Calculated properties

| Formula | Method | Energy of formation [eV per atom] |
|---|---|---|
| CrB-type YCo | r2SCAN meta-GGA | -0.10 |